Q: What does HSE06 on r2SCAN geometries give for an O atom (bonded to 2 In and 2 Zn; 3.23 Å from the defect) at an O vacancy (charge 0; the missing O was bonded to 2 In and 2 Zn; nearest metals Zn at 1.6 Å, Zn at 1.7 Å, In at 1.9 Å, In at 2.6 Å and Ga at 3.4 Å) in amorphous In-Ga-Zn oxide (In:Ga:Zn = 2:1:2) (remark: such values missed their lab check; a learned potential made the glass)?
A: The quadrupole coupling C_Q of ¹⁷O is 1.84 MHz.

Task: estimate the PBEsol result for oxygen-deficient Al-doped rutile TiO₂ (2 Ti-site Al and 1 O vacancy in 16 f.u.) (coherent epitaxial (101) film on MoO₂, most stable of the arrangements tested, P1 structure, in the ideal rutile frame) (remark: not checked against measurements; the rutile cell can't hold a distortion that may lower it; for one orientation of the dopants).
Answer: lattice constant a 4.631 Å, lattice constant b 4.846 Å, lattice constant c 2.903 Å, volume per formula unit 32.52 Å³ and largest deviation of a cell angle from 90° 2.8 degrees

Task: estimate the ωB97M-V//ωB97X-D3(BJ) result for the gas-phase dissociative ionization e⁻ + InBr3(NCMe) → InBr3⁺ + MeCN + 2 e⁻ (NCMe: acetonitrile) (remark: not checked against measurements).
Answer: thermochemical threshold energy at 0 K 11.04 eV

Task: estimate the LAK on r2SCAN geometries result for a Zn atom (bonded to 4 O at 1.89 to 2.01 Å) in Ga-Zn-O in the amorphous phase (Ga:Zn at. ratio 1:1) (non-defective cell, melt-quench realization 2) (remark: such values missed their lab check; a learned potential made the glass).
Answer: quadrupole coupling C_Q of ⁶⁷Zn 17.4 MHz

Q: What does rev-vdW-DF2 give for the reaction Ir(acac)3(g) + 3/2 BH3(g) → Ir(s) + 3/2 BH2OC(CH3)(CHC(CH3)(O))(g) + 3/2 Hacac(g) (Hacac: acetylacetone (enol), acac: acetylacetonate) (remark: this method missed its lab check, putting depositions too far uphill)?
A: The electronic reaction energy is -4.00 eV, the reaction free energy with each gas at 1 bar (200 °C) is -4.51 eV, the reaction free energy with each gas at 1 bar (300 °C) is -4.63 eV and the reaction free energy with each gas at 1 bar (400 °C) is -4.74 eV.

Q: What does ωB97M-V//ωB97X-D3(BJ) give for the ionizing collision of an electron with a free PbS₂ molecule producing PbS + S⁺ + 2e (remark: not checked against measurements)?
A: The thermochemical threshold energy at 0 K is 12.20 eV.

Q: What does PBEsol on r2SCAN+rVV10 geometries give for an isolated slab with 8 metal-atom layers built from bulk ferroelectric Pca21 ZrO₂ in the (011) orientation (polar direction c, 38 Å² surface cell with 2 F⁻ attached to the positive face and 2 O exchanged for F on the negative face) (remark: not checked against measurements; includes the effect of the field from its faces' net charge; it may have no barrier to the lower form; only metastable)?
A: The excess energy per surface area (mean of both faces, relative to the crystal and free HF and H2O at 0 K) is 0.583 J/m² and the energy relative to the bulk monoclinic (P21/c) phase and free HF and H2O at 0 K is 224.3 meV per cation.

Q: What does PBEsol give for migration of O along a Σ3 [1-10](111) symmetric tilt grain boundary in fcc-Rh (remark: the same calculation in r2SCAN missed its lab check)?
A: The energy of the substitutional O above the most stable state of O there is 0.21 eV and the energy of the interstitial O above the most stable state of O there is 0.00 eV.

Q: What does transition-state theory on rev-vdW-DF2//r2SCAN+rVV10 give for the reaction C5H13O3Si* + H2O → C5H14O3Si + OH* at a full inhibitor layer of trimethoxy(propyl)silane (bound by Si(nPr)(OMe)3 + H* → SiC5H13O2* + CH4O; 1.6 per nm²) on amorphous Ta₂O₅ surface with an OH density of 4.7 nm⁻² (1.27 nm² surface unit cell, gas-phase pressure of 10 Pa) (remark: r2SCAN+rVV10 missed its lab check on layers' densities and losses; one patch of a glass that a learned potential made; the loss may only thin the layer; the slab has a lower form)?
A: The log10 of the net rate per site in s⁻¹, ignoring competing reactions (150 °C) is -6.2, the log10 of the net rate per site in s⁻¹, ignoring competing reactions (250 °C) is -4.7, the log10 of the net rate per site in s⁻¹, ignoring competing reactions (350 °C) is -3.8 and the log10 of the net rate per site in s⁻¹, ignoring competing reactions (450 °C) is -3.2.

Q: What does RPBE ΔSCF on r2SCAN+rVV10 geometries give for a surface Ru atom (bonded to 9 Ru, and to Al of the adsorbate; level with the adsorbate-free surface's top heavy atom; one of 3 alike) beside reacted AlMe2Cl (split into CH3Al (on Ru), CH3 (on Ru) and Cl (on Ru)) on bare Ru(0001) slab (adsorbed at a surface density of 0.99 × 10¹⁴ per cm²) (remark: its lab check passed, but had no case like this; other products may be lower)?
A: The core-level Ru 3d5/2 binding energy (from the Fermi level, calibrated to one measured line) is 279.61 eV and the core-level Ru 3d5/2 binding-energy shift (relative to the substrate's own line) is -0.39 eV.

Task: estimate the PBEsol (partly with r2SCAN force constants) + T-matrix and Boltzmann transport result for Fe incorporated on the Al sublattice (FeAl) in alpha-Al₂O₃ [R-3c, #167] (neutral charge state, spin moment 5 μ_B, defect density 1×10²⁰ cm⁻³) (remark: the same calculation in r2SCAN missed its lab check; leaves out scattering by the defect's spin or reorientation).
Answer: mean phonon-defect scattering rate (2 THz) 0.19 ns⁻¹, mean phonon-defect scattering rate (3 THz) 1.4 ns⁻¹, mean phonon-defect scattering rate (4 THz) 8.1 ns⁻¹, mean phonon-defect scattering rate (6 THz) 160 ns⁻¹, mean phonon-defect scattering rate (8 THz) 84 ns⁻¹ and mean phonon-defect scattering rate (12 THz) 65 ns⁻¹

Task: estimate the transition-state theory on rev-vdW-DF2//r2SCAN+rVV10 (no better than guessing on published processes) result for the initial uptake of tricarbonyl(trimethylenemethane)ruthenium after the inhibitor butylphosphonic acid (100 Pa; a layer with a one-molecule gap in each cell wherever it stays) on Si(100)-(2×1), with one H on each dimer atom versus amorphous SiO2 with 4.1 OH per nm² (precursor at 10 Pa) (remark: this method missed its lab check on sticking probabilities; first steps on ideal surfaces, not a film's selectivity; one patch of a glass that a learned potential made; the limits are for a further step that takes 1 s or no time; the reference surface relaxed to a lower form; the slab has a lower form; this approach missed its lab check on selectivity; uptake on H-terminated Si is rough; uptake on SiO2 may be too high).
Answer: lower limit of log10 of the uptake rate on H-terminated Si over that on SiO2 (350 °C) 0.8 and upper limit of log10 of the uptake rate on H-terminated Si over that on SiO2 (350 °C) 1.9

Q: What does transition-state theory on r2SCAN-D4//PBE0-D3(BJ) give for the gas-phase reaction AsCl3 + NH3 → AsCl2(NH2) + HCl (remark: not checked against measurements; the saddle lies below the separated products; the barrier from the reactants' complex may be much higher)?
A: The log10 of the rate per molecule in s⁻¹ under 100 Pa of the co-reactant (200 °C) is 0.3, the log10 of the rate per molecule in s⁻¹ under 100 Pa of the co-reactant (300 °C) is 0.7 and the log10 of the rate per molecule in s⁻¹ under 100 Pa of the co-reactant (400 °C) is 1.1.

Q: What does PBEsol on r2SCAN+rVV10 geometries give for a free-standing (101) film of 6 cation layers cut from tetragonal (P42/nmc) HfO2 (indexed on a 3.6 × 3.6 × 5.2 Å cell, bare, doped with 1 Ca for Hf and 1 O vacancy per 45 Å² cell, dopants in the middle layers) (remark: not checked against measurements; the doped film is only metastable)?
A: The solution energy (taking up rock-salt CaO and giving off monoclinic HfO2) is -0.097 eV per Ca and the magnitude of the change on doping in the vacuum-level step is 0.22 eV.

Task: estimate the a collision-limit estimate on ωB97M(2)//PBE0-D3(BJ) result for the gas-phase reaction Ba(hfac)2 → Ba(hfac) + hfac (hfac: hexafluoroacetylacetonato) (remark: not checked against measurements).
Answer: log10 of an upper bound on the high-pressure rate constant in s⁻¹ (200 °C) -33.5, log10 of an upper bound on the high-pressure rate constant in s⁻¹ (300 °C) -24.0 and log10 of an upper bound on the high-pressure rate constant in s⁻¹ (400 °C) -17.3

Task: estimate the rev-vdW-DF2//r2SCAN+rVV10 result for atomic H adsorbed on fluorinated β-Ga2O3(010), with 2.9 terminal F and 8.7 bridging F per nm² (adsorbate surface density 0.73 × 10¹⁸ m⁻²) (remark: not checked against measurements; a self-trapped state could be lower; the gap nearly closes, so it's sensitive to the cell and method; the surface is metastable, as it has a lower form).
Answer: adsorption energy (negative if bound) -2.13 eV and adsorption energy (against half a free H2 molecule) 0.30 eV

Task: estimate the HSE06-D3(BJ)//r2SCAN+rVV10 result for the ligand transfer F* + Si(CH3)4 → CH3* + SiF(CH3)3, which hands CH3 to a top In atom (originally bonded to 3 O and 3 F) on fluorinated bixbyite In₂O₃(111) with 3.4 F/nm² (1.78 nm² surface cell) (remark: not checked against measurements).
Answer: adsorption energy before reaction (negative if bound) -0.46 eV, reaction energy (from the separated reactants to the separated products) 0.29 eV, reaction energy (from the separated reactants to the adsorbed products, before desorption) -0.40 eV and desorption energy of the gaseous product 0.70 eV

Q: What does HSE06 give for an adatom of Mo on free-standing monolayer h-BN (remark: such sites, shapes and spins missed their lab check)?
A: The net spin moment (charge +1) is 5 μB, the distance from the Mo atom to its nearest neighbour, N (charge +1) is 2.22 Å, the Bader charge of the Mo atom (charge +1) is 0.81 e, the net spin moment (charge 0) is 6 μB, the distance from the Mo atom to its nearest neighbour, B (charge 0) is 3.97 Å and the Bader charge of the Mo atom (charge 0) is 0.03 e.

Q: What does HSE06 ΔSCF on r2SCAN+rVV10 geometries give for an O atom (bonded to C and Hf; one of 2 alike) of intact adsorbed Hf(OMe)4 on dehydrated amorphous SiO₂ surface exposing strained silicon atoms and bearing 1.4 free OH groups per square nanometer (adsorbed at a surface density of 0.69 × 10¹⁴ per cm²) (remark: its lab check passed, but had no case like this; one small patch, and a learned potential made the glass; the surface is metastable, as it has a lower form; at best metastable, as a reacted form is lower)?
A: The core-level O 1s binding energy (from the vacuum level of the adsorbate-free surface, calibrated to one measured line) is 537.94 eV and the core-level O 1s binding-energy shift (relative to the substrate's own line) is -0.22 eV.

Task: estimate the LAK result for D024 Pd₃Zr [P6₃/mmc, #194] (relaxed using the r2SCAN functional).
Answer: ballistic conductance per area (across the (0001) plane) 0.299 ×10¹⁵ S/m², ballistic conductance per area (across the (10-10) plane) 0.212 ×10¹⁵ S/m², ballistic conductance per area (across the (11-20) plane) 0.211 ×10¹⁵ S/m² and ballistic conductance per area (across the (10-11) plane) 0.223 ×10¹⁵ S/m²

Q: What does HSE06+D3(BJ)//r2SCAN+rVV10 give for Ru_2 on single-layer MoSe₂ (before reaction with the surface) (remark: the same calculation in r2SCAN+rVV10 missed its lab check; rests on an intact structure that is metastable against reacting with the surface; the flat form isn't level)?
A: The energy of the heaped or upright form less the flat-lying form is 0.58 eV.

Q: What does HISS give for interstitial H near the interfaces of HfO₂ over SiO₂ on Si(001) (6.5 Å into the Si from interface 1, the upper (001) face of Si against SiO2, bonded to 2 Si at charge +1, bonded to 1 Si at charge -1, Fermi level at the VBM of Si, against H2 molecules) (remark: one site in one model; not checked against measurements)?
A: The formation energy (charge 0) is 1.83 eV and the formation energy (charge -1) is 2.80 eV.

Task: estimate the r²SCAN result for an H atom (neighbours Ga at 1.65 Å (which has 3 O), In at 1.93 Å (4 O); nearest O at 2.46 and 2.48 Å) at an O vacancy holding one H (charge -1; as H on metal; the missing O was bonded to 2 In and 1 Ga; nearest metals In at 2.0 Å, In at 2.0 Å, In at 3.4 Å, In at 3.4 Å and In at 3.5 Å) in In-Ga-O in the amorphous phase (In:Ga at. ratio 3:1) (remark: such values missed their lab check, which had only other elements; a learned potential made the glass; metals trap two of the electrons, and in HSE06 such forms are almost never as stable as charge +1).
Answer: quadrupole coupling C_Q of ²H 0.080 MHz and field-gradient asymmetry η 0.13

Q: What does r2SCAN+rVV10 give for β-Si₃N₄(0001) precovered with 6.0 F/nm² and 6.0 NH/nm², with 2.7 N/nm² each then replaced by 3 F (1.50 nm² surface cell) (remark: a rebuilt layer, which a real surface needn't reach; from a provisional projection; this coverage is unstable against its neighbours, or a lower structure was missed)?
A: The mean ICOHP of the intact back bonds to N before the modification (lifted surface Si bonded to 2 F of the added atoms) is -8.20 eV and the mean ICOHP of the intact back bonds to N after the modification (lifted surface Si bonded to 2 F of the added atoms) is -8.55 eV.

Q: What does harmonic transition-state theory on RPBE//rev-vdW-DF2 give for the reaction WOF* → WO* + F* on W(110)?
A: The log10 of the forward rate constant in s⁻¹ (200 °C) is -2.2, the log10 of the forward rate constant in s⁻¹ (300 °C) is 0.4, the log10 of the forward rate constant in s⁻¹ (400 °C) is 2.2 and the log10 of the backward rate constant in s⁻¹ (300 °C, per site at unit coverages) is 11.2.

Q: What does optB88-vdW//rev-vdW-DF2 give for the decomposition of surface-bound CHNH to surface-bound CH and NH on silicon-terminated NiSi₂(111) (remark: not checked against measurements)?
A: The reaction energy (each species adsorbed separately) is 0.43 eV.

Q: What does HSE06 give for interstitial H near the SiO₂/4H-SiC interfaces on both polar faces (4.7 Å into the 4H-SiC from interface 2, the C face, (000-1), of 4H-SiC against SiO2, bonded to 1 C + 1 Si at charge +1, bonded to 3 Si at charge -1) (remark: one site in one model; this method missed its lab check; includes rebonding)?
A: The mass-weighted displacement ΔQ between the charge states (+1/-1) is 3.4 amu^½ Å.

Task: estimate the LC-ωPBE-D3(BJ)/SMD//B3LYP-D4 result for Ga–P bond scission in Ga(OH)₂(H₂O)-PH₂, a molecular model of GaP, via acidic hydrolysis with H₃O⁺ in water (microsolvated by 3 additional H2O, c(etchant) = 1 mol/L, bond hydrolysis) (remark: this method missed its lab check; the metal has fewer neighbors than in many solids, so may react far more easily than its film; the metal may hold too few waters; ωB97M-V's barriers on metals are below measured ones).
Answer: Gibbs energy barrier at 25 °C (largest rise from the reactants or any minimum reached first) 51.1 kJ/mol and log10 of the Eyring rate per bond in s⁻¹ (25 °C, 1 mol/L of etchant) 3.8

Q: What does LAK ΔSCF on r2SCAN geometries give for a W atom (bonded to 2 Si at 2.48 to 2.52 Å and 10 W at 2.67 to 3.15 Å; in the electrode's outer plane) in a stack of W(110)/a-SiO₂/W(110) MIM structure with 1.8 added oxygen atoms per nm² (remark: atoms' shifts narrowly missed their lab check; one small model of the interface; the stack has a lower, rebuilt form)?
A: The core-level W 4f7/2 binding energy (from the Fermi level, calibrated to one measured line) is 30.63 eV and the core-level W 4f binding-energy shift (relative to the mean line inside the electrode) is -0.55 eV.

Q: What does PBE0-D3(BJ)//ωB97X-D3(BJ) give for gaseous Y(MeCp) (name: (methylcyclopentadienyl)yttrium) (remark: not checked against measurements; a ground state's spin is unsure)?
A: The vertical ionization energy is 5.29 eV, the adiabatic ionization energy is 5.22 eV, the vertical electron affinity is 0.52 eV and the adiabatic electron affinity is 0.59 eV.

Task: estimate the scalar-relativistic ωB97M-V result for an isolated system of one neutral manganese atom and one neutral mercury atom (lowest-energy electronic solution found, vs. two non-interacting atoms) (remark: not checked against measurements).
Answer: interaction energy (1.3 Å apart) 52.11 eV, interaction energy (1.4 Å apart) 35.88 eV, interaction energy (1.5 Å apart) 24.91 eV, interaction energy (1.6 Å apart) 17.03 eV, interaction energy (1.8 Å apart) 7.979 eV and interaction energy (2 Å apart) 3.772 eV

Task: estimate the transition-state theory on ωB97M(2)//PBE0-D3(BJ) result for the gas-phase reaction InCl2(NiPr2) → InHCl2 + iPrN=CMe2 (remark: not checked against measurements).
Answer: log10 of the high-pressure rate constant in s⁻¹ (200 °C) -2.8, log10 of the high-pressure rate constant in s⁻¹ (300 °C) 0.0 and log10 of the high-pressure rate constant in s⁻¹ (400 °C) 1.9